Calculated properties

[r²SCAN] NaLaCo4B4 (P4/mmm, No. 123): volumetric mass density = 5.67 g/cc, energy relative to competing phases = 128 meV/atom, cohesive energy of the solid = 5.08 eV atom⁻¹, total DOS at the Fermi energy = 0.22 per eV per atom
[r²SCAN] ReCo2Al3Ge2 (P-1, No. 2): volumetric mass density = 7.95 g/cc, cohesive energy of the solid = 4.67 eV atom⁻¹, total DOS at the Fermi energy = 0.279 per eV per atom